We ran PBEsol, for one domain at 0 K on Na3Li4Be3Cl13 in P63, no. 173 and found that its absolute c-axis piezoelectric strain coefficient d_33 is 3.8 pC/N. When K2Li(SCN)3 in Pna21, no. 33 is calculated with r2SCAN, for one domain at 0 K, the absolute c-axis piezoelectric strain coefficient d_33 is 2.7 pC/N. We ran a symmetry test for piezoelectricity on Rb3TbF6 in P21/c, no. 14 and found that its absolute c-axis piezoelectric strain coefficient d_33 is 0.0 pC/N, its max. k_t² is 0.0 %, its maximum longitudinal piezoelectric strain coefficient is 0.0 pC/N, its maximum longitudinal piezoelectric stress coefficient is 0.00 C/m², its largest thin-film transverse piezoelectric coefficient e31,f is 0.00 C/m² and its piezoelectric voltage coefficient g_33 along the direction of its maximum is 0 mV m/N. We ran PBEsol, for one domain at 0 K on CH2N2 in Fdd2, no. 43 and found that its absolute c-axis piezoelectric strain coefficient d_33 is 1.0 pC/N. We ran r2SCAN, for one domain at 0 K on KNaTiO3 in I4mm, no. 107 and found that its absolute c-axis piezoelectric strain coefficient d_33 is 4.0 pC/N. When Li8GeO6 in P63cm, no. 185 is calculated with r2SCAN, for one domain at 0 K, the absolute c-axis piezoelectric strain coefficient d_33 is 1.0 pC/N. When LiCl in P63mc is calculated with r2SCAN, for one domain at 0 K, the absolute c-axis piezoelectric strain coefficient d_33 is 18.2 pC/N. When Li2MgTiO4 in I-4 is calculated with r2SCAN, for one domain at 0 K, the absolute c-axis piezoelectric strain coefficient d_33 is 0.0 pC/N. When KDyTi2O6 in Pmc21, no. 26 is calculated with r2SCAN, for one domain at 0 K, the absolute c-axis piezoelectric strain coefficient d_33 is 17.8 pC/N. When Li2HgBr4 in Pc, no. 7 is calculated with PBEsol, for one domain at 0 K, the absolute c-axis piezoelectric strain coefficient d_33 is 21.5 pC/N. We ran r2SCAN+rVV10, for one domain at 0 K on RbSbP2S6 in P21, no. 4 and found that its absolute c-axis piezoelectric strain coefficient d_33 is 0.0 pC/N. We ran r2SCAN, for one domain at 0 K on NaAlSiO4 in I-4 and found that its absolute c-axis piezoelectric strain coefficient d_33 is 0.0 pC/N. When NaAlSiS4 in I-4, no. 82 is calculated with LDA, for one domain at 0 K, the absolute c-axis piezoelectric strain coefficient d_33 is 0.0 pC/N. When CaMg2Ga2N4 in Cm, no. 8 is calculated with r2SCAN, for one domain at 0 K, the absolute c-axis piezoelectric strain coefficient d_33 is 1.2 pC/N. We ran r2SCAN, for one domain at 0 K on LiSCN in Pmn21 and found that its absolute c-axis piezoelectric strain coefficient d_33 is 1.2 pC/N. When Ba2BiO2(AsO4) in Cmc21, no. 36 is calculated with PBEsol, for one domain at 0 K, the absolute c-axis piezoelectric strain coefficient d_33 is 2.4 pC/N. When calcium imide (CaNH) in Pnma, no. 62 is calculated with a symmetry test for piezoelectricity, the absolute c-axis piezoelectric strain coefficient d_33 is 0.0 pC/N, the max. k_t² is 0.0 %, the maximum longitudinal piezoelectric strain coefficient is 0.0 pC/N, the maximum longitudinal piezoelectric stress coefficient is 0.00 C/m², the largest thin-film transverse piezoelectric coefficient e31,f is 0.00 C/m² and the piezoelectric voltage coefficient g_33 along the direction of its maximum is 0 mV m/N. When calcium titanate (CaTiO3) in R3c, no. 161 is calculated with r2SCAN, for one domain at 0 K, the absolute c-axis piezoelectric strain coefficient d_33 is 30.5 pC/N. When BaH(BH4) in P63mc, no. 186 is calculated with r2SCAN, for one domain at 0 K, the absolute c-axis piezoelectric strain coefficient d_33 is 38.6 pC/N. We ran a symmetry test for piezoelectricity on sodium tetrafluoroaluminate (NaAlF4) in Cmcm, no. 63 and found that its absolute c-axis piezoelectric strain coefficient d_33 is 0.0 pC/N, its largest squared coupling factor for thickness-extensional (TE) vibration of a plate is 0.0 %, its max. longitudinal piezoelectric d coefficient is 0.0 pC/N, its highest effective piezoelectric constant e_33 along any direction is 0.00 C/m², its maximum piezoelectric voltage constant g_33 over all directions is 0 mV m/N and its d_h is 0.0 pC/N. We ran PBEsol, for one domain at 0 K on NaSrBrCl2 in P63mc, no. 186 and found that its absolute c-axis piezoelectric strain coefficient d_33 is 53.6 pC/N. When Zn2NBr in Pna21, no. 33 is calculated with r2SCAN+rVV10, for one domain at 0 K, the absolute c-axis piezoelectric strain coefficient d_33 is 3.6 pC/N. We ran r2SCAN, for one domain at 0 K on Na3Li4Mg3Cl13 in P63, no. 173 and found that its absolute c-axis piezoelectric strain coefficient d_33 is 8.5 pC/N. We ran r2SCAN, for one domain at 0 K on Nd3GaO6 in Cmc21 and found that its absolute c-axis piezoelectric strain coefficient d_33 is 0.8 pC/N. We ran r2SCAN+rVV10, for one domain at 0 K on mercury(II) hydroxide fluoride (Hg(OH)F) in Pmn21, no. 31 and found that its absolute c-axis piezoelectric strain coefficient d_33 is 9.0 pC/N. When TiSnO4 in Cmmm, no. 65 is calculated with a symmetry test for piezoelectricity, the absolute c-axis piezoelectric strain coefficient d_33 is 0.0 pC/N, the max. k_t² is 0.0 %, the maximum longitudinal piezoelectric strain coefficient is 0.0 pC/N, the maximum longitudinal piezoelectric stress coefficient is 0.00 C/m², the largest thin-film transverse piezoelectric coefficient e31,f is 0.00 C/m² and the piezoelectric voltage coefficient g_33 along the direction of its maximum is 0 mV m/N. When chalcopyrite BeCN2 in I-42d is calculated with r2SCAN, for one domain at 0 K, the absolute c-axis piezoelectric strain coefficient d_33 is 0.0 pC/N. We ran r2SCAN, for one domain at 0 K on RbCa(CO3)F in P-6m2 and found that its absolute c-axis piezoelectric strain coefficient d_33 is 0.0 pC/N. When KHClF in Ima2, no. 46 is calculated with r2SCAN, for one domain at 0 K, the absolute c-axis piezoelectric strain coefficient d_33 is 20.7 pC/N. When LiMgSCl in Pmc21 is calculated with r2SCAN, for one domain at 0 K, the absolute c-axis piezoelectric strain coefficient d_33 is 15.0 pC/N. When cesium germanium iodide (CsGeI3) in R3m, no. 160 is calculated with r2SCAN+rVV10, for one domain at 0 K, the absolute c-axis piezoelectric strain coefficient d_33 is 31.4 pC/N. We ran r2SCAN, for one domain at 0 K on Li2PO2N in Cmc21, no. 36 and found that its absolute c-axis piezoelectric strain coefficient d_33 is 5.0 pC/N.